CCC adsorbate on Mo3Si(110), Si-terminated | optB88-vdW//rev-vdW-DF2 (remark: the same calculation in rev-vdW-DF2 missed its lab check) | E_form using CH4 gas and H2 gas as references: 5.50 eV
adsorbed Ru(PF3) on Ru(0001) with preadsorbed O at 9.8 atoms/nm², A = 1.02 nm² | r²SCAN+rVV10//rev-vdW-DF2 (remark: the same calculation in rev-vdW-DF2 missed its lab check on clean surfaces; a bond is so stretched that an adsorbate may be little more than its pieces; a ligand is bound by another atom than usual) | change in E_ads with respect to the pristine surface (positive = less strongly bound): 1.06 eV